First-principles data

* cubic BiLi₃ in No. 225: HSE06 magnetic moment 0.00 Bohr magnetons per atom
* BaCa₂P₂ (barium calcium phosphide) in No. 164: r2SCAN magnetic moment 0.00 Bohr magnetons per atom
* CoPtO2 in R-3m: r2SCAN magnetic moment 0.00 Bohr magnetons per atom
* intermetallic LiZr₂RhIn₂ in No. 123: PBEsol magnetic moment 0.00 Bohr magnetons per atom
* NH4CdCl3-type I₃RbSn: r2SCAN+rVV10 magnetic moment 0.00 Bohr magnetons per atom
* MoO₃·2H₂O in No. 12: r2SCAN+rVV10 magnetic moment 0.00 Bohr magnetons per atom
* Rh₃PbBiS₂ (rhodium lead bismuth sulfide) in No. 166: PBEsol magnetic moment 0.00 Bohr magnetons per atom
* CsPd3HgS2 in R-3m: r2SCAN magnetic moment 0.00 Bohr magnetons per atom
* Na4InBr5 in I4/mmm: r2SCAN+rVV10 magnetic moment 0.00 Bohr magnetons per atom
* TlB₆ (thallium boride) in No. 221: r2SCAN magnetic moment 0.00 Bohr magnetons per atom
* Ba₂SrI₆ (barium strontium iodide) in No. 71: r2SCAN+rVV10 magnetic moment 0.00 Bohr magnetons per atom
* Cl₅Cs₂NbS in No. 107: r2SCAN+rVV10 magnetic moment 0.00 Bohr magnetons per atom
* SrMg3Hg in P4/nmm: PBEsol magnetic moment 0.00 Bohr magnetons per atom
* NaTl₂GaF₆ (sodium thallium gallium fluoride) in No. 4: r2SCAN magnetic moment 0.00 Bohr magnetons per atom
* Ni2GeO4 in Fd-3m: r2SCAN+U magnetic moment 0.00 Bohr magnetons per atom
* CaYTl2 in Fm-3m: r2SCAN magnetic moment 0.00 Bohr magnetons per atom
* Rb₃Mg₂Cl₇ (rubidium magnesium chloride) in No. 139: r2SCAN+rVV10 magnetic moment 0.00 Bohr magnetons per atom
* BaTa₂S₄ (barium tantalum sulfide) in No. 25: r2SCAN+rVV10 magnetic moment 0.00 Bohr magnetons per atom
* Li₅Sc₂TaO₈ (lithium scandium tantalum oxide) in No. 5: HSE06 magnetic moment 0.00 Bohr magnetons per atom
* V₄WO₁₃ (vanadium tungsten oxide) in No. 6: r2SCAN magnetic moment 0.00 Bohr magnetons per atom
* BiAl₂S₄ (bismuth aluminum sulfide) in No. 126: r2SCAN+rVV10 magnetic moment 0.00 Bohr magnetons per atom
* PtWO4 in Cmmm: r2SCAN+rVV10 magnetic moment 0.00 Bohr magnetons per atom
* HfS (hafnium sulfide) in No. 225: r2SCAN magnetic moment 0.00 Bohr magnetons per atom
* Y₃ScGe₃ (yttrium scandium germanide) in No. 161: r2SCAN magnetic moment 0.00 Bohr magnetons per atom